Simulation summary

crystal & system & functional & remark & transition level above valence band of Si (0/-1) [eV] \\
\hline
O vacancy with added OH near the interface of SiO2 on Si(001) (model 2) & 0.8 Å into the Si from interface 1 & HSE06 & one site in one model; a metastable level; a lower structure may be missing; this method missed its lab check & 0.98 \\